Computed values

At the r2SCAN+SOC level, Z-phase TaCrN in P4/nmm (+1% biaxial strain in the (100) plane) shows a volume of 11.2 Å³/atom.

According to r2SCAN, PdPtBr6 in R-3 has a mean distance to the nearest neighbour of 2.535 Å, a lattice constant a of 6.341 Å, a lattice constant c of 17.68 Å and a mean distance from the Br site to its 2 nearest neighbours of 2.563 Å.

According to PBEsol+DMFT, tetragonal Ta₂Nb in No. 139 has a largest lasting moment of a d shell in the paramagnet of 0.126 μB, a largest instantaneous moment of a d shell of 1.728 μB and a mass enhancement of the quasiparticles of 1.037.

According to SCAN+rVV10, cubic Nb₂CrMn in No. 225 has a computed band gap of 0.00 eV.